Simulation summary

* Ga3AsN2 (Cmc21), neutral As vacancy, 36-atom cell, from the pure elements: r2SCAN+D3(BJ) (remark: doubtful: it includes the strain energy of another functional's geometry) defect formation energy 3.71 eV